Crystal; Case; Functional; Remark; Result
gas-phase reaction Co(EtCp)2 → Co(EtCp)(CH3) + cyclo[C(CH2)CHCHCHCH]; -; optB88-vdW//PBE0-D3(BJ); "the same calculation in ωB97M-V missed its lab check on main-group barriers; the saddle lies below the separated products; a ground state's spin is unsure; a bond opens before this saddle, over an unknown barrier; the products need a change of spin"; activation enthalpy at 298 K (one step) 227.6 kJ/mol
amorphous Al2O3 with 7.2 OH/nm²; "reaction O-H* + MoOCl4 → O-MoOCl3* + HCl at a full inhibitor layer of bis(dimethylamino)dimethylsilane (bound by SiMe2(NMe2)2 + H* → SiC4H12N* + C2H7N; 1.8 per nm²), A = 1.11 nm², P = 10 Pa"; transition-state theory on rev-vdW-DF2//r²SCAN+rVV10; "not checked against measurements; from a constrained structure, not a true saddle; one patch of a glass that a learned potential made; the products lie above the transition state; the slab has a lower form; with estimated vibrations"; "log10 of the rate constant of the reaction from the adsorbed state in s⁻¹ (400 °C) 11.2; log10 of the reaction probability per collision (400 °C) -1.5"